First-principles data

compound; system; method; remark; mean initial-state O 1s binding-energy shift (relative to the same atoms without the defect) [eV]
amorphous gallium zinc oxide with an atomic Ga:Zn ratio of 1:1; "14 O atoms (those within 4 Å of the defect) at an O vacancy holding two H (charge 0; as two H on metals; the missing O was bonded to 1 Ga and 2 Zn; nearest metals Ga at 1.8 Å, Zn at 2.0 Å, Zn at 2.1 Å, Zn at 2.8 Å and Zn at 3.7 Å)"; r2SCAN meta-GGA; "not checked against measurements; a learned potential made the glass"; 0.15
a-InGaZnO (In:Ga:Zn = 1:3:2); "17 non-hydroxyl O atoms (those within 4 Å of the defect) at an O vacancy holding two H (charge +2; as one H on metal and a hydroxyl; the missing O was bonded to 1 Ga and 3 Zn; nearest metals Zn at 1.8 Å, Zn at 1.9 Å, Ga at 2.2 Å, Zn at 2.9 Å and Ga at 3.3 Å)"; r2SCAN meta-GGA; "not checked against measurements; a learned potential made the glass; without the cell's charged background, about 0.2 eV higher per unit of positive charge"; 0.14